DFT results

Ga1 In1 O4 Zn1 (R3m, #160), Be-for-Ga substitution (Be_{Ga}), ordered structure, charge state -1, phonon-carrier scattering neglected, directionally averaged
functional: PBEsol (partly with r²SCAN force constants) + T-matrix and Boltzmann transport
remark: the same calculation in r2SCAN missed its lab check on dopants that give free carriers; the defect's scattering is probably a little low; the real, disordered material conducts heat much less well
lattice thermal conductivity at 300 K (1e17 defects/cm³): 23.2 W/(m K)
lattice thermal conductivity at 300 K (1e18 defects/cm³): 23.2 W/(m K)
lattice thermal conductivity at 300 K (1e19 defects/cm³): 22.7 W/(m K)
lattice thermal conductivity at 300 K (1e20 defects/cm³): 19.8 W/(m K)
lattice thermal conductivity at 300 K (1e21 defects/cm³): 12.1 W/(m K)